* Rb2UI2Cl4 (space group I4/mmm): r2SCAN+U formation energy -1.95 eV per atom
* Ta2IrSi2 (space group C2/m): r2SCAN formation energy -0.64 eV per atom
* InRhI6 (space group C2): r2SCAN+rVV10 formation energy -0.48 eV per atom
* Sr3Ta4O12F2 (space group R-3m): r2SCAN formation energy -3.41 eV per atom
* Rb2FeSbF6 (space group I4/mmm): r2SCAN+U formation energy -2.49 eV per atom
* Ba2MnBr6 (space group P21/c): r2SCAN+U+rVV10 formation energy -2.12 eV per atom
* YPd7Cu5 (space group Imm2): r2SCAN formation energy -0.34 eV per atom
* K2CaSnS4 (space group I-42m): r2SCAN+rVV10 formation energy -1.41 eV per atom
* Tl2PaNp2Se6 (space group C2/m): r2SCAN+rVV10 formation energy -1.42 eV per atom
* CaRh4Zn8 (space group I4/mmm): r2SCAN formation energy -0.43 eV per atom
* Y2Co(SO4)2(TeO3)2 (space group P-1): r2SCAN+U formation energy -2.14 eV per atom
* Ba2Pt4CuAs3 (space group P-4m2): r2SCAN formation energy -0.76 eV per atom